DFT results

| Formula | Symmetry | System | Functional | Remark | Result | observed |
|---|---|---|---|---|---|---|
| tetragonal SrRh2SiAs | I4mm | - | SevenNet-0 (machine-learned potential) | - | second-order elastic constant C44 28.34 GPa; Poisson's ratio from the Hill-averaged bulk and shear moduli 0.366; polycrystalline longitudinal elastic wave velocity vl 4.349 km s⁻¹; polycrystalline shear wave velocity 2.001 km s⁻¹; Debye temperature from elastic constants 253.4 K | - |
| tetragonal MgZr5Zn4 | P4/mmm | - | PBEsol | - | frequency of the lowest Γ-point optical mode (negative values denote imaginary frequencies) 63.46 1/cm | - |
| cobaltite (CoAsS) | - | (010) surface, 16.5 Å thick film | LDA | - | CBM depth below vacuum 4.77 eV | - |
| cubic CaScZn4 | F-43m | mercury substituting for zinc, 1-in-16 replacement | SevenNet-l3i5 (machine-learned potential) | - | energy of substitution -0.11 eV | - |
| Na2Li2IrO4 | C2/m | - | r2SCAN+rVV10 | - | largest single-site spin moment (m_max) 0.539 Bohr magnetons | - |
| monoclinic CsRbAgSb | P2_1/m | neutral rubidium vacancy, relative to the pure elements, supercell of 32 atoms | MACE-MPA-0+D3(BJ) (machine-learned potential) | - | ΔEf 1.29 eV | - |
| (11-20) rhombohedral NiPtO3 surface | R-3 | 10.3 Å thick film | AM05 | not the ground state | largest single-site spin moment (m_max) 1.355 Bohr magnetons | - |
| BaSO4 | Pnma | neutral Ba vacancy, 48-atom cell | r2SCAN+D3(BJ) | - | net spin magnetization integrated over the cell 2 Bohr magnetons; largest single-site spin moment (m_max) 0.162 Bohr magnetons | - |
| Ga2S2Te | I41md | Be substituting for Ga, 1 in 16 | LDA | doubtful: the moment doesn't fit the electron count, so bands are partly filled on this k-mesh | net spin magnetization integrated over the cell 0.662 Bohr magnetons; largest single-site spin moment (m_max) 0.170 Bohr magnetons | - |
| gamma-CuMoO4 | - | chromium substituting for copper (site 2 of 3), 1-in-6 replacement | SOGGA11-X | doubtful | computed width of the largest electronic gap close to EF 2.105 eV; computed gap between the highest occupied and lowest unoccupied levels 2.105 eV; net spin magnetization integrated over the cell 5 Bohr magnetons; largest single-site spin moment (m_max) 2.844 Bohr magnetons | - |
| orthorhombic LaSF | Pnma | selenium substituting for sulfur, x_Se = 25% | HSE06 | - | computed width of the largest electronic gap close to EF 3.878 eV; computed gap between the highest occupied and lowest unoccupied levels 3.878 eV | undoped LaSF (tetragonal, PbFCl type, P4/nmm): optical gap 3.0 eV (diffuse reflectance) |
| tetragonal Hf2In4Ga | P4/mbm | - | PET-OMAD-S (machine-learned potential) | - | frequency of the lowest Γ-point optical mode (negative values denote imaginary frequencies) 52.49 1/cm | - |
| NbWMo2Se8 | Cm | neutral Se vacancy (site 2 of 8), 24-atom cell, from the pure elements | MACE-MPA-0 (machine-learned potential) | doubtful: it includes the strain energy of another functional's geometry | ΔEf 2.52 eV | - |
| MoNi2Cu | P4/mmm | - | LDA | - | density of states N(E) averaged over approximately EF ± 0.4 eV 0.813 states/eV per atom | - |
| monoclinic Ba5Sr2Ca5 | C2/m | neutral calcium antisite on the barium site (next to 2 Ba, 8 Ca and 4 Sr), supercell size: 36 atoms | r2SCAN+SOC | - | density of states N(E) averaged over approximately EF ± 0.4 eV 1.399 states/eV per atom | - |
| (111) Cu3Au-type Pt3Sn surface | - | 11.6 Å thick film | LDA | - | density of states N(E) averaged over approximately EF ± 0.2 eV 0.778 states/eV per atom | - |